Compound  Case  Theory  Remark  Result
low-density amorphous InGaZnO4 (5.53 g/cm³)  O atom (bonded to 2 Ga and 1 Zn; 3.26 Å from the defect) at an O vacancy (charge +2; the missing O was bonded to 1 In, 2 Ga and 1 Zn; nearest metals In at 2.4 Å, Ga at 2.5 Å, Zn at 2.5 Å, Ga at 2.7 Å and Ga at 3.3 Å)  HSE06 on r2SCAN geometries  such values missed their lab check; a learned potential made the glass  ¹⁷O QCC (C_Q) 5.57 MHz
non-crystalline In–Ga–Zn oxide with [In]:[Ga]:[Zn] = 2:1:3  O atom (neighbours Zn at 1.92 Å (which has 4 O), Zn at 1.94 Å (4 O), Ga at 1.95 Å (5 O), Zn at 2.05 Å (5 O); 2.42 Å from the defect) at interstitial H (charge -1; as H on metal; nearest metals Ga at 1.6 Å, Ga at 2.0 Å, Zn at 2.6 Å, Zn at 3.1 Å and In at 3.3 Å)  LAK on r2SCAN geometries  such values missed their lab check; a learned potential made the glass; usually not the lowest form at this charge; the sign means little, as η is near 1  ¹⁷O QCC (C_Q) -2.54 MHz; asymmetry ηQ of the quadrupole coupling tensor 0.93